First-principles data

zinc-blende GaN, uniaxial [110] strain of +1.6%, laterally clamped / GLLB-SC / theoretical min. direct gap 2.799 eV; vs experimental value: unstrained GaN (zincblende, F-43m): band gap 3.23 eV (direct, modulated photoreflectance)
Cu2BiAlSe4 (space group I-42m, No. 121) / HSE06 / crystal density 5.669 g/cc / average nearest-neighbor distance 2.472 Å / cell parameter a 5.936 Å / c 11.29 Å / mean bond length between the Al site and its 4 nearest neighbours 2.403 Å
BaCaScTiO6 (space group F-43m) / SevenNet-l3i5 (machine-learned potential) / average volume per atom 13 Å^3/atom
Y5ScPt3Pd3 (space group Imm2, No. 44) / HSE06 (remark: doubtful: it includes the strain energy of another functional's geometry) / E_f -1.2 eV/atom